With PBEsol (partly with r2SCAN force constants) + T-matrix and Boltzmann transport, we obtain for As on Al's site in α-Al2O3 [R-3c] (neutral, averaged over directions) (remark: the same calculation in r2SCAN missed its lab check) a lattice thermal conductivity at room temperature for a defect concentration of 1 × 10¹⁷ cm⁻³ of 36.4 W/(m·K), a lattice component of the thermal conductivity at room temperature with 1 × 10¹⁸ defects per cm³ of 36.3 W/(m·K), a phonon thermal conductivity at room temperature and a defect density of 1 × 10¹⁹ cm⁻³ of 35.0 W/(m·K), a 300 K lattice thermal conductivity at a defect density of 1E20 cm-3 of 27.9 W/(m·K) and a phonon thermal conductivity at room temperature and a defect density of 1 × 10²¹ cm⁻³ of 14.9 W/(m·K). Calculations on a Cr_Be center in bromellite (BeO) (defects with charge -1 and 5 unpaired electrons, no phonon scattering by free carriers, mean over crystal directions) with PBEsol (partly with r2SCAN force constants) + T-matrix and Boltzmann transport (remark: the same calculation in r2SCAN missed its lab check on dopants that give free carriers; the defect's scattering is probably a little low; leaves out scattering by the defect's spin or reorientation) yield a lattice thermal conductivity at room temperature for a defect concentration of 1 × 10¹⁷ cm⁻³ of 370 W/(m·K), a lattice component of the thermal conductivity at room temperature with 1 × 10¹⁸ defects per cm³ of 363 W/(m·K), a phonon thermal conductivity at room temperature and a defect density of 1 × 10¹⁹ cm⁻³ of 310 W/(m·K), a 300 K lattice thermal conductivity at a defect density of 1E20 cm-3 of 156 W/(m·K) and a phonon thermal conductivity at room temperature and a defect density of 1 × 10²¹ cm⁻³ of 44.2 W/(m·K). With r2SCAN + T-matrix and Boltzmann transport, we obtain for a H_N center in c-BN (charge state +1, 1 unpaired electron, free-carrier scattering neglected, defect concentration 1 × 10²⁰ cm⁻³) (remark: this method missed its lab check on dopants that give free carriers; the defect's scattering is probably a little low; leaves out scattering by the defect's spin or reorientation) a kL (T = 300 K, boundary scattering length 20 nm) of 49.7 W/(m·K), a kL (T = 300 K, boundary scattering length 100 nm) of 104 W/(m·K) and a kL (T = 300 K, boundary scattering length 1000 nm) of 165 W/(m·K). With r2SCAN + T-matrix and Boltzmann transport, we obtain for Hf on C's site in 4H-SiC [P63mc] (4H polytype, hexagonal (h) C site, charge +2, Hf relaxed off the site, like an interstitial beside a vacancy, no free-carrier scattering, 1e20 defects/cm³, averaged over directions) (remark: this method missed its lab check on dopants that give free carriers; the defect's scattering is probably a little low) a lattice thermal conductivity at room temperature with defect scattering from force-constant changes only of 177 W/(m·K). Calculations on Mg on B's site in cubic BAs [F-43m] (charge -1, no free-carrier scattering) with HSE06 (partly with r2SCAN force constants) + T-matrix and Boltzmann transport (remark: the same calculation in r2SCAN missed its lab check on dopants that give free carriers) yield a lattice thermal conductivity at room temperature for a defect concentration of 1 × 10¹⁷ cm⁻³ of 1570 W/(m·K), a lattice component of the thermal conductivity at room temperature with 1 × 10¹⁸ defects per cm³ of 1250 W/(m·K), a phonon thermal conductivity at room temperature and a defect density of 1 × 10¹⁹ cm⁻³ of 500 W/(m·K), a 300 K lattice thermal conductivity at a defect density of 1E20 cm-3 of 135 W/(m·K) and a phonon thermal conductivity at room temperature and a defect density of 1 × 10²¹ cm⁻³ of 46.0 W/(m·K). With HSE06 (partly with r2SCAN force constants) + T-matrix and Boltzmann transport, we obtain for a La_C center in C [#227] (1E20 defects/cc, defect charge +1, free-carrier scattering off) (remark: the same calculation in r2SCAN missed its lab check on dopants that give free carriers; from a small supercell, whose images affect the defect strongly) a kL (T = 300 K, boundary scattering length 20 nm) of 58.7 W/(m·K), a kL (T = 300 K, boundary scattering length 100 nm) of 143 W/(m·K) and a kL (T = 300 K, boundary scattering length 1000 nm) of 240 W/(m·K). Calculations on an As_Ga center in cubic GaP (uncharged) with HSE06 (partly with r2SCAN force constants) + T-matrix and Boltzmann transport (remark: the same calculation in r2SCAN missed its lab check; from a small supercell, whose images affect the defect strongly; the force constants are rough) yield a lattice thermal conductivity at room temperature for a defect concentration of 1 × 10¹⁷ cm⁻³ of 109 W/(m·K), a lattice component of the thermal conductivity at room temperature with 1 × 10¹⁸ defects per cm³ of 90.0 W/(m·K), a phonon thermal conductivity at room temperature and a defect density of 1 × 10¹⁹ cm⁻³ of 56.5 W/(m·K), a 300 K lattice thermal conductivity at a defect density of 1E20 cm-3 of 27.8 W/(m·K) and a phonon thermal conductivity at room temperature and a defect density of 1 × 10²¹ cm⁻³ of 9.68 W/(m·K). With r2SCAN + T-matrix and Boltzmann transport, we obtain for K on Mg's site in MgO [Fm-3m] (charge -1, no free-carrier scattering) (remark: this method missed its lab check on dopants that give free carriers; the defect's scattering is probably a little low) a lattice thermal conductivity at room temperature for a defect concentration of 1 × 10¹⁷ cm⁻³ of 53.8 W/(m·K), a lattice component of the thermal conductivity at room temperature with 1 × 10¹⁸ defects per cm³ of 53.6 W/(m·K), a phonon thermal conductivity at room temperature and a defect density of 1 × 10¹⁹ cm⁻³ of 51.8 W/(m·K), a 300 K lattice thermal conductivity at a defect density of 1E20 cm-3 of 42.4 W/(m·K) and a phonon thermal conductivity at room temperature and a defect density of 1 × 10²¹ cm⁻³ of 23.6 W/(m·K). With PBEsol (partly with r2SCAN force constants) + T-matrix and Boltzmann transport, we obtain for an As_N center in β-Si₃N₄ (neutral off-center As on the N 6h site, 1×10²⁰ defects/cm³, directionally averaged) (remark: the same calculation in r2SCAN missed its lab check; may not be converged in the phonon mesh; this method makes the pure crystal's conductivity far too high) a kL (T = 300 K, boundary scattering length 20 nm) of 16.0 W/(m·K), a kL (T = 300 K, boundary scattering length 100 nm) of 27.8 W/(m·K) and a kL (T = 300 K, boundary scattering length 1000 nm) of 41.4 W/(m·K). Calculations on a Pt_Ga center in zinc-blende GaAs [#216] (1E20 defects/cc, defect charge -1, free-carrier scattering off) with HSE06 (partly with r2SCAN force constants) + T-matrix and Boltzmann transport (remark: the same calculation in r2SCAN missed its lab check on dopants that give free carriers; rough, as its electronic state depends on the k-points; the force constants are rough) yield a lattice thermal conductivity κL at room temperature in the mass-only approximation for defect scattering of 27.5 W/(m·K). Calculations on a Nb_Si center in zinc-blende Ge₀.₅Si₀.₅ [#216] (ordered structure, charge state -1, 2 unpaired electrons, free-carrier scattering neglected) with HSE06 (partly with r2SCAN force constants) + T-matrix and Boltzmann transport (remark: the same calculation in r2SCAN missed its lab check on dopants that give free carriers; leaves out scattering by the defect's spin or reorientation; from a small supercell, whose images affect the defect strongly; the real, disordered material conducts heat much less well) yield a lattice thermal conductivity at room temperature for a defect concentration of 1 × 10¹⁷ cm⁻³ of 131 W/(m·K), a lattice component of the thermal conductivity at room temperature with 1 × 10¹⁸ defects per cm³ of 121 W/(m·K), a phonon thermal conductivity at room temperature and a defect density of 1 × 10¹⁹ cm⁻³ of 87.6 W/(m·K), a 300 K lattice thermal conductivity at a defect density of 1E20 cm-3 of 42.4 W/(m·K) and a phonon thermal conductivity at room temperature and a defect density of 1 × 10²¹ cm⁻³ of 15.5 W/(m·K). Calculations on a Ge_Sb center in zinc-blende AlSb (1E20 defects/cc, defect charge -1, free-carrier scattering off) with r2SCAN + T-matrix and Boltzmann transport (remark: this method missed its lab check on dopants that give free carriers; the defect's scattering is probably a little low) yield a lattice thermal conductivity at room temperature with defect scattering from force-constant changes only of 55.5 W/(m·K). With r2SCAN + T-matrix and Boltzmann transport, we obtain for O on Si's site in diamond cubic Si [Fd-3m] (neutral, O relaxed off the site, like an interstitial beside a vacancy, 1e20 defects/cm³) (remark: this method missed its lab check) a lattice thermal conductivity κL at room temperature in the mass-only approximation for defect scattering of 153 W/(m·K) and a lattice thermal conductivity at room temperature with defect scattering from force-constant changes only of 50.4 W/(m·K). With HSE06 (partly with r2SCAN force constants) + T-matrix and Boltzmann transport, we obtain for a Si_N center in w-AlN (q = -1, defect density 1×10²⁰ cm⁻³, without phonon-carrier scattering, orientational average) (remark: the same calculation in r2SCAN missed its lab check on dopants that give free carriers; the defect's scattering is probably a little low; the change in the bonds probably reaches beyond the atoms calculated) a kL (T = 300 K, boundary scattering length 20 nm) of 26.6 W/(m·K), a kL (T = 300 K, boundary scattering length 100 nm) of 52.4 W/(m·K) and a kL (T = 300 K, boundary scattering length 1000 nm) of 86.0 W/(m·K). Calculations on a Ge_P center in zinc-blende BP (charge state -1, free-carrier scattering neglected) with HSE06 (partly with r2SCAN force constants) + T-matrix and Boltzmann transport (remark: the same calculation in r2SCAN missed its lab check on dopants that give free carriers) yield a lattice thermal conductivity at room temperature for a defect concentration of 1 × 10¹⁷ cm⁻³ of 532 W/(m·K), a lattice component of the thermal conductivity at room temperature with 1 × 10¹⁸ defects per cm³ of 508 W/(m·K), a phonon thermal conductivity at room temperature and a defect density of 1 × 10¹⁹ cm⁻³ of 397 W/(m·K), a 300 K lattice thermal conductivity at a defect density of 1E20 cm-3 of 213 W/(m·K) and a phonon thermal conductivity at room temperature and a defect density of 1 × 10²¹ cm⁻³ of 81.9 W/(m·K). Calculations on a Liᵢ center in wurtzite ZnO [#186] (q = +1, defect density 1×10²⁰ cm⁻³, without phonon-carrier scattering, orientational average) with r2SCAN + T-matrix and Boltzmann transport (remark: this method missed its lab check on dopants that give free carriers; the defect's scattering is probably a little low) yield a kL (T = 300 K, boundary scattering length 20 nm) of 9.16 W/(m·K), a kL (T = 300 K, boundary scattering length 100 nm) of 16.8 W/(m·K) and a kL (T = 300 K, boundary scattering length 1000 nm) of 27.0 W/(m·K). With HSE06 (partly with r2SCAN force constants) + T-matrix and Boltzmann transport, we obtain for a Ga_Zr center in monoclinic ZrO₂ [#14] (q = -1, defect density 1×10²⁰ cm⁻³, without phonon-carrier scattering, orientational average) (remark: the same calculation in r2SCAN missed its lab check on dopants that give free carriers; the defect's scattering is probably a little low; the host's anharmonic force constants fit less well than usual) a kL (T = 300 K, boundary scattering length 20 nm) of 4.59 W/(m·K), a kL (T = 300 K, boundary scattering length 100 nm) of 6.57 W/(m·K) and a kL (T = 300 K, boundary scattering length 1000 nm) of 8.71 W/(m·K). With PBEsol (partly with r2SCAN force constants) + T-matrix and Boltzmann transport, we obtain for an O_P center in B3 AlP (charge state -1, off-center O, free-carrier scattering neglected) (remark: the same calculation in r2SCAN missed its lab check on dopants that give free carriers; the defect's scattering is probably a little low) a lattice thermal conductivity at room temperature for a defect concentration of 1 × 10¹⁷ cm⁻³ of 82.5 W/(m·K), a lattice component of the thermal conductivity at room temperature with 1 × 10¹⁸ defects per cm³ of 81.5 W/(m·K), a phonon thermal conductivity at room temperature and a defect density of 1 × 10¹⁹ cm⁻³ of 72.7 W/(m·K), a 300 K lattice thermal conductivity at a defect density of 1E20 cm-3 of 42.1 W/(m·K) and a phonon thermal conductivity at room temperature and a defect density of 1 × 10²¹ cm⁻³ of 16.2 W/(m·K). Calculations on oxygen vacancies in corundum-type Ga₂O₃ (q = +2, defect density 1×10²⁰ cm⁻³, without phonon-carrier scattering, orientational average) with HSE06 (partly with r2SCAN force constants) + T-matrix and Boltzmann transport (remark: the same calculation in r2SCAN missed its lab check on dopants that give free carriers; the defect's scattering is probably a little low; the change in the bonds probably reaches beyond the atoms calculated; a lower structure may have been missed; this charge state may not be the stable one) yield a kL (T = 300 K, boundary scattering length 20 nm) of 5.15 W/(m·K), a kL (T = 300 K, boundary scattering length 100 nm) of 7.51 W/(m·K) and a kL (T = 300 K, boundary scattering length 1000 nm) of 10.6 W/(m·K). With PBEsol (partly with r2SCAN force constants) + T-matrix and Boltzmann transport, we obtain for a Mn_Ga center in wurtzite GaN (defects with charge -1 and 5 unpaired electrons, no phonon scattering by free carriers, mean over crystal directions) (remark: the same calculation in r2SCAN missed its lab check on dopants that give free carriers; the defect's scattering is probably a little low; leaves out scattering by the defect's spin or reorientation) a lattice thermal conductivity at room temperature for a defect concentration of 1 × 10¹⁷ cm⁻³ of 224 W/(m·K), a lattice component of the thermal conductivity at room temperature with 1 × 10¹⁸ defects per cm³ of 223 W/(m·K), a phonon thermal conductivity at room temperature and a defect density of 1 × 10¹⁹ cm⁻³ of 213 W/(m·K), a 300 K lattice thermal conductivity at a defect density of 1E20 cm-3 of 157 W/(m·K) and a phonon thermal conductivity at room temperature and a defect density of 1 × 10²¹ cm⁻³ of 70.0 W/(m·K). With HSE06 (partly with r2SCAN force constants) + Boltzmann transport (3- and 4-phonon scattering), we obtain for zinc-blende InP [F-43m] (remark: only informally compared with measurements) a lattice thermal conductivity κ_pure at room temperature (no phonon-isotope scattering) of 72.5 W/(m·K). Calculations on a Ge_In center in cubic InAs [#216] (1E20 defects/cc, defect charge +1, free-carrier scattering off) with HSE06 (partly with r2SCAN force constants) + T-matrix and Boltzmann transport (remark: the same calculation in r2SCAN missed its lab check on dopants that give free carriers) yield a lattice thermal conductivity κL at room temperature in the mass-only approximation for defect scattering of 25.0 W/(m·K).